{"compound": "cubic Al1 Pd3", "space_group": "Pm-3m, No. 221", "method": "MACE-MPA-0 (machine-learned potential)", "compression modulus [GPa]": 148}
{"compound": "monoclinic Mg1 Pb2 Te4 Zn1", "space_group": "Pm, No. 6", "method": "PBEsol", "mh* (harmonic average over directions) [m_0]": 0.455}
{"compound": "boron subarsenide (B6As)", "system": "[0001], [11-20] shear strain component = +1.5%", "method": "PBEsol", "lowest ω_opt(Γ) (< 0 if imaginary) [cm-1]": 222.9, "mean electronic dielectric constant ε∞": 7.755, "n_avg (long-wavelength limit, mean over directions)": 2.785}
{"compound": "trigonal K1 Pb2 Rb1 Sb2", "space_group": "P3m1, No. 156", "method": "HSE06", "theoretical min. direct gap [eV]": 0.803, "mh* (harmonic average over directions) [m_0]": 0.310}
{"compound": "rhombohedral Cu1 Ga1 O6 Si2", "space_group": "R3, No. 146", "system": "+1% (0001) biaxial strain", "method": "r2SCAN", "strain energy Es [meV per atom]": 2.810, "average of the two in-plane principal stresses (tension taken as positive) [GPa]": 5.381}
{"compound": "orthorhombic Ru6 Ta1 Ti5", "space_group": "Cmmm, No. 65", "method": "PET-OMat-S (machine-learned potential)", "GH [GPa]": 106.6, "Young's modulus E in the Hill approximation [GPa]": 273.8, "ν_VRH": 0.284, "longitudinal acoustic velocity (polycrystalline average) [km s⁻¹]": 6.081, "polycrystalline transverse sound velocity [km s⁻¹]": 3.340, "Debye temperature derived from elastic moduli [K]": 450.8}
{"compound": "monoclinic Ag1 Bi2 In8", "space_group": "C2/m, No. 12", "system": "-1.2% (100) biaxial strain", "method": "PBEsol", "unit-cell edge length a [angstrom]": 16.89, "b lattice parameter [angstrom]": 5.019, "c-axis length [angstrom]": 6.850, "volumetric mass density [g cm⁻³]": 8.475, "average distance from each atom to its closest neighbor [angstrom]": 3.064, "shortest Bi nearest-neighbour distance [angstrom]": 3.218}
{"compound": "Co4FePtNi12", "space_group": "P-1", "method": "HSE06", "total magnetic moment per atom [Bohr magnetons per atom]": 1.16}
{"compound": "tetragonal Cu1 Pt1 Zr4", "space_group": "I422, No. 97", "system": "+1% (100) biaxial strain", "method": "EAM (force field)", "volume [Å^3/atom]": 19.6}
{"compound": "cubic Fe1 Ga1 Ir1 Pt1", "space_group": "F-43m, No. 216", "method": "HSE12s", "remark": "doubtful", "volume [Å^3/atom]": 14.2}
{"compound": "AlVNb2O8", "space_group": "Cm", "system": "no spin", "method": "r2SCAN", "b lattice parameter [angstrom]": 3.817, "c-axis length [angstrom]": 6.546, "volumetric mass density [g cm⁻³]": 4.489, "average distance from each atom to its closest neighbor [angstrom]": 1.875}
{"compound": "cubic Co1 Pt7", "space_group": "Fm-3m, No. 225", "system": "-2% (001) biaxial strain", "method": "HSE06", "remark": "doubtful", "volume [Å^3/atom]": 14.7}
{"compound": "hexagonal Ni1 Si3 Zr2", "space_group": "P6_3/mmc, No. 194", "method": "HSE06", "volume [Å^3/atom]": 14.6}
{"compound": "CdN3", "space_group": "P21/c", "system": "at 8 GPa", "method": "PBEsol+D3(BJ)", "theoretical band gap [eV]": 0.57}
{"compound": "rhombohedral Bi1 C3 Lu1 N6", "space_group": "R3, No. 146", "system": "+2% biaxial strain in (0001), no Poisson relaxation", "method": "LAK", "remark": "doubtful", "electron effective mass m* [m_0]": 1.25}
{"compound": "tetragonal As3 Ga2 In4 N3", "space_group": "P-4m2, No. 115", "method": "PET-MAD-S 1.6 (machine-learned potential)", "stiffness matrix element C44 [GPa]": 44.54, "ν_VRH": 0.316, "empirically estimated Vickers hardness [GPa]": 5.773, "longitudinal acoustic velocity (polycrystalline average) [km s⁻¹]": 4.827, "polycrystalline transverse sound velocity [km s⁻¹]": 2.505, "Debye temperature derived from elastic moduli [K]": 309.3}